KAgZnSiO4 (Pc), (010) surface
functional: r²SCAN
ionisation energy: 5.07 eV

Mg₆Zn₅In₂Sb₂O₁₈F₂ (I-4)
functional: r²SCAN
calculated density: 5.29 g/cm3
energy relative to competing phases: 38 meV per atom
atomization energy per atom: 4.51 eV/atom

La₂SiON₂Cl₂ (130) (I-4)
functional: r²SCAN
surface energy σ: 0.79 J m⁻²

Ca₂Sc₃Ge₃ (P6₃/mcm)
functional: r²SCAN
bulk modulus K: 64 GPa

lithium bicarbonate (P2₁/c)
functional: HSE06
calculated band-gap energy: 7.84 eV

ZrNiP₂ (P4/nmm), helium at an interstitial site
functional: r²SCAN
remark: in a cell of 16 atoms
binding energy for single-He insertion: -2.57 eV
relaxation volume Ω_rel of an interstitial helium atom: 7.5 Å³

HfNi₄Cu (R3m)
functional: r²SCAN
bulk modulus K: 200 GPa

Ni₈Cr₂O₁₁ (100) (P-1)
functional: r2SCAN+U
ionisation energy: 4.54 eV

Sc₇O₆N₃ (P-31m)
functional: r²SCAN
bulk modulus K: 147 GPa

HoCoC (P4₂/mmc)
functional: r²SCAN
remark: 4f moments left out
largest atomic magnetic moment: 1.32 Bohr magnetons
spontaneous magnetization: 0.00 T
absolute value of the spin polarization at E_F: 0.00 %
FM stabilisation energy against the most favourable competing order: -63 meV per magnetic atom

CaN₇ (Fmmm)
functional: r²SCAN
remark: the magnetic order is undecided
total magnetic moment per atom: 0.06 μB/atom

BaLa24As23 (I4/mmm), (213) surface
functional: r2SCAN+rVV10
remark: perhaps lowered by a distortion
surface energy σ: 0.82 J m⁻²